First-principles data

(11-20)-oriented trigonal Sn2GeSeTe2 surface [P3m1], 8.5-Å-thick slab by DFT-r2SCAN -> mean distance to the nearest neighbour 2.772 Å, distance between the film's outermost nuclei 6.596 Å, shortest distance between two atoms 2.601 Å
hexagonal SnNi3, Pb atom occupying a Sn lattice site (Pb(Sn)), 1 in every 6 substituted by DFT-PBEsol -> substitution energy 1.3 eV
tetragonal HfCoNiSi2 (hafnium cobalt nickel silicide) [I-4m2], (100) slab, 7.4-Å-thick slab by AM05 (remark: doubtful: the cells may differ in a second way, such as a distortion that only some of them made, so their differences needn't come from the stated change) -> density of states within about 0.2 eV of the Fermi level 0.716 states/eV per atom
hexagonal CaGa2 intermetallic [P63/mmc], neutral Ca vacancy (V(Ca)), 24-atom supercell, Ga-rich conditions by PET-OMat-S (machine-learned potential) -> formation energy 0.4 eV
BaSi [Cmcm], (100) surface, 7.4 Å film by r²SCAN+SOC -> work function 3.1 eV
tetragonal Nb3CN2 [I4/mmm], Ta atom occupying a Nb lattice site (Ta(Nb)) (next to 1 C and 5 N), 16.7% Ta-doped by DFT (LDA) (remark: doubtful) -> density of states within about 0.4 eV of the Fermi level 0.463 states/eV per atom
(11-20)-oriented wurtzite Si0.5Ge0.5 surface, 5.9 Å slab, dangling bonds saturated with H by DFT-PBE -> computed smallest direct gap 2.537 eV
(11-20)-oriented trigonal ordered Ga0.5Al0.5Sb surface [P3m1], 6.5-Å-thick slab by DFT-PBEsol -> surface energy 0.6 J/m2